DFT results

crystal & space group & method & result \\
\hline
Rb3NiF6 & I4/m & r2SCAN+U & density 3.98 g/cm³ \\
Ba2Fe2O5 & R-3m & DFT-r2SCAN & density 5.22 g/cm³; energy above competing phases 50 meV/atom; cohesive energy 5.34 eV/atom \\